| Compound | Case | Theory | Remark | Result |
|---|---|---|---|---|
| diamond cubic Si | substitutional Au dopant next to an interstitial O atom, charge 0, Cs symmetry, local vibrational mode: the 2nd highest of 2, mostly of atoms other than the defect's O | PBEsol at r2SCAN's lattice | - | harmonic vibrational frequency (64-site supercell, single k-point) 573 1/cm |
| α-cristobalite SiO2(101) with 4.9 single silanols per nm² | reaction O-Sn(NMe2)3* → O-Sn(NMe2)(NMeCH2)* + HNMe2 (hydrogen transfer between ligands; following O-H* + Sn(NMe2)4 → O-Sn(NMe2)3* + HNMe2; the grafted Sn is bonded to one O of the surface), 1.63 nm² cell | HSE06-D3(BJ)//r2SCAN+rVV10 | not checked against measurements; a lower path may exist; other bonds change too | energy barrier of the reverse surface reaction, from adsorbed products 2.24 eV |
| the gas-phase dissociative electron attachment e⁻ + AlH2(OSiMe3) → AlH(OSiMe3)⁻ + H | - | PBE0-D3(BJ)//ωB97X-D3(BJ) | not checked against measurements | thermodynamic threshold (T = 0 K) 2.24 eV |
| C in place of N at the 180° domain wall on (10-10) in wurtzite AlN | the zigzag inversion boundary IDB*, charge -1, one defect per 185 Å² of wall | r2SCAN+rVV10 | - | shortest carbon bond at the most stable domain-wall position 1.87 Å; net Bader charge of C at its preferred position at the wall -3.10 e; distance from C to its nearest bonded neighbour in the preferred domain 1.88 Å; Bader charge on C in the energetically favored domain -3.09 e |
| gas-phase dissociative ionization e⁻ + EtNH2 → NH2CH2CH2⁺ (rearranged) + H + 2 e⁻ | parent molecule: ethylamine | r2SCAN-D4//ωB97X-D3(BJ) | - | thermodynamic threshold (T = 0 K) 9.43 eV |
| bare monoclinic HfO2(001) | etch step NF3(g) → F (on 2 Hf) + NF2 (on 1 Hf) (NF3 breaking its N-F bond), 1.06 nm² cell | rev-vdW-DF2//r2SCAN+rVV10 | not checked against measurements; the surface is metastable, as it has a lower form | E_ads before reaction (negative = bound) -0.33 eV |
| a bilayer of H-WSTe (Te-W-S from the bottom) on WSe2 sliding from AbA BaB to AbA CbC stacking | sites lettered from the bottom, anions in capitals, strained to a common lattice | HSE06-D3(BJ) on r2SCAN+rVV10 geometries | not checked against measurements | change in the electrostatic potential offset (upper vacuum plateau minus lower) 19.0 mV; half the magnitude of the change in 2D out-of-plane polarization on switching 0.084 pC/m |
| gas-phase dissociative ionization e⁻ + AlMe(OSiH3) → AlMe + SiH3O⁺ (rearranged) + 2 e⁻ | - | CCSD(T)//ωB97X-D3(BJ) | not checked against measurements | thermodynamic threshold (T = 0 K) 10.44 eV |
| pristine TiN(100) | reaction RuCp2 → C10H9Ru* + H* (by C-H scission, with the H going to the surface's N; RuCp2 = bis(cyclopentadienyl)ruthenium) at a full inhibitor layer of 3-hexyne (bound by hexyne → C6H9* + ½ H2; 2.8 per nm²), less one molecule per cell,, in-plane cell area 1.78 nm² | r2SCAN+rVV10 | not checked against measurements | ΔE_TS (vs. separated reactants) 0.47 eV; activation barrier from the adsorbed state 1.40 eV; shift of the transition-state energy by the inhibitor, inhibited less uninhibited surface, each at its best site 0.23 eV; reaction energy from the separated reactants to the adsorbed products 0.31 eV |
| Ni/Si-terminated NiSi(111) with one Ni atom 0.3 Å below the surface replaced by Ag | indexed with b < a < c | rev-vdW-DF2 | this method missed its lab check on pure metals | Ag-on-Ni substitutional formation energy E_form with chemical potentials from the elemental solids (Ni ferromagnetic) 1.22 eV; seg. energy (ref. like site at depth 4.0 Å, negative favors this site) -1.08 eV |
| W(CH3)* + H* → W* + CH4* step on the Si-terminated (112) facet of tetragonal WSi2 | - | optB88-vdW//rev-vdW-DF2 | the same calculation in rev-vdW-DF2 missed its lab check; probably too high; only an estimate, as no saddle converged | transition-state energy relative to the separately adsorbed reactants 1.27 eV |
| gas-phase dissociative ionization e⁻ + Te(OH)(OMe) → Te(OH)⁺ + OCH3 + 2 e⁻ | - | r2SCAN-D4//ωB97X-D3(BJ) | not checked against measurements | thermodynamic threshold (T = 0 K) 10.72 eV |